compound	space group	case	method	remark	result	experiment
Hg1 S4 Zn3	Pm	-	HSE06	-	calculated width of the largest electronic gap close to EF 2.182 eV; calculated occupied-unoccupied gap 2.182 eV	-
Co1 Ge1 Zr1	P4/nmm	(001) face, 6.4-Å-thick slab	PBEsol	-	WF 3.06 eV	-
Hf2 S6 Sn1	-	V_Hf^× defect in a sheet, simulation box of 36 atoms	HISS	-	valence band maximum below the vacuum level 7.50 eV	-
La2Ni3Pd4	Fmmm	-	HSE06	-	near-Fermi-level density of states (DOS, window half-width ≈ 0.4 eV) 0.449 states/eV per atom	-
AgRhF4	P21/c	neutral F interstitial, 24-atom cell, from the pure elements	HSE06	doubtful: it includes the strain energy of another functional's geometry	E_f 1.25 eV	-
Nb1 P2 Si2 Ta1	P4mm	-	PBEsol+DMFT	-	largest screened d-shell local moment in the paramagnetic phase 0.044 μ_B; maximum equal-time d-shell moment 1.696 μ_B; quasiparticle mass renormalisation 1.025	-
Al2 Cu1 Fe1 Ir2 Ti2	P-4m2	Au_Cu defect, 1 in every 4 substituted	r2SCAN+rVV10	-	near-Fermi-level density of states (DOS, window half-width ≈ 0.4 eV) 0.459 states/eV per atom; spin polarization near the Fermi level 23.69 %; total spin magnetic moment of the cell 3.406 μ_B; maximum atom-resolved spin moment 1.581 μ_B	-
Pt2 S3 Se5 V2	P1	-	BEEF-vdW	-	maximum atom-resolved spin moment 1.124 μ_B	-
L10 CoPt	P4/mmm	As_Co defect, 1 in every 16 substituted	r²SCAN	doubtful: the cells may be in different spin or electronic states, so their differences needn't come from the stated change	near-Fermi-level density of states (DOS, window half-width ≈ 0.4 eV) 0.735 states/eV per atom; spin polarization near the Fermi level -60.99 %	-
Hf2MoFe3	R-3m	-	HSE06	not the ground state	near-Fermi-level density of states (DOS, window half-width ≈ 0.4 eV) 0.417 states/eV per atom; spin polarization near the Fermi level 31.83 %; maximum atom-resolved spin moment 2.916 μ_B	-
Ag1 Al3 Ni1 Pt1	P3m1	(11-20) face, 7.2-Å-thick slab	HSE06	doubtful	near-Fermi-level density of states (DOS, window half-width ≈ 0.2 eV) 0.320 states/eV per atom	-
SrCo2N2	I4/mcm	neutral Sr vacancy, 30-atom cell, from the pure elements	HSE06	doubtful: it includes the strain energy of another functional's geometry	E_f 3.36 eV	-
Lu1 O6 Sc2 Y1	R3	V_Y^× defect, relative to the pure elements, supercell of 40 atoms	PET-OMat-S (machine-learned potential)	-	E_f 12.69 eV	-
In1 Na5 S4	P21/m	(100) face, 13.4-Å-thick slab	r²SCAN	-	valence band maximum below the vacuum level 4.36 eV	-
In3 Pd1 Ru2 Sc3	P-62m	(10-10) face, 19.8-Å-thick slab	MS-PBEl	-	WF 3.68 eV	-
tetragonal SrNbO3	-	V_Nb^× defect, relative to the pure elements, supercell of 30 atoms	r2SCAN+rVV10	-	E_f 2.62 eV	-
Ag3 Zr2	I4/mmm	(110) face, 4.7-Å-thick slab	HSE03	doubtful: it includes the strain energy of another functional's geometry	surface formation energy 1.37 J/m²	-
Ga1 Ge1 Na1 S4	I-4	Fe_Ge defect, 1 in every 4 substituted	r²SCAN	-	ΔE_sub 1.00 eV	-
RbCdInI5Br	P1	-	PBEsol	-	VRH shear modulus G 4.09 GPa; aggregate Young's modulus Y (VRH) 10.92 GPa; highest Gamma-point phonon wavenumber of the calculated cell 160.9 cm^-1; mixing enthalpy with respect to P312 RbCdInBr6 and P312 RbCdInI6 -1.266 meV atom⁻¹; Poisson's ratio (Hill) 0.333; longitudinal wave velocity of the polycrystalline aggregate 1.921 km/s	-
Ge3 Hf1 La1	P63/mmc	V_Hf^× defect, simulation box of 30 atoms	r²SCAN	-	average outward movement of the atoms coordinating the defect site -0.141 Å; largest displacement of a host atom 0.195 Å	-
PdCuZnAl	F-43m	-	PBEsol	-	near-Fermi-level density of states (DOS, window half-width ≈ 0.2 eV) 0.276 states/eV per atom; Fermi velocity averaged over the Fermi surface 11.54 10⁵ m/s; VRH shear modulus G 38.11 GPa; aggregate Young's modulus Y (VRH) 105.5 GPa; c11 164.4 GPa; c12 146.3 GPa	-
SrNbNO2	P4mm	-	r²SCAN	-	a 3.934 Å; lattice parameter c 4.538 Å	-
SrSn2Te3	Immm	-	HSE06	-	V/N 34.2 Å³/atom	-
Ag5 O6 Pb2	P-31m	Bi_Ag defect (3-fold site), 1 in every 10 substituted	LDA	-	near-Fermi-level density of states (DOS, window half-width ≈ 0.4 eV) 0.247 states/eV per atom	-
Au1 Bi2 Cs3 Rb2	R-3m	V_Cs^× defect (next to 6 Bi, 2 Cs and 6 Rb), simulation box of 32 atoms	r²SCAN	-	average outward movement of the atoms coordinating the defect site -0.107 Å; largest displacement of a host atom 0.275 Å	-
stannite Cu2HgGeS4	I-42m	(100) face, 13.6-Å-thick slab	r²SCAN	-	calculated energy band gap 0.00 eV	bulk Cu2HgGeS4 (high-temperature orthorhombic, Pmn21): band gap = 1.6 eV
TaNbMoP3	Cm	neutral Ta-on-Mo antisite, 36-atom cell, from the pure elements	PBEsol	-	E_f -0.66 eV	-
Rh2 Sc1 Si1	I4/mmm	-	HSE06	doubtful: it includes the strain energy of another functional's geometry	formation energy from the elements -1.20 eV atom⁻¹	-
Bi1 P1 Sc2	R3m	(11-20) face, 5.6-Å-thick slab	LDA	doubtful: it includes the strain energy of another functional's geometry	surface formation energy 1.34 J/m²	-
Ni1 Rh4 Zn1	-	(100)-oriented slab, thickness t ≈ 13 Å (ordered-cell indices), Pt substitution at the outermost Ni sites	HSE06	-	WF 5.00 eV	-
SrTe3	P-421m	(100) surface, 11.6 Å film	HISS	-	conduction band minimum below the vacuum level 4.14 eV	-
Pt2 Se3 Te1	-	two-dimensional structure	r²SCAN	-	valence band maximum below the vacuum level 5.43 eV	-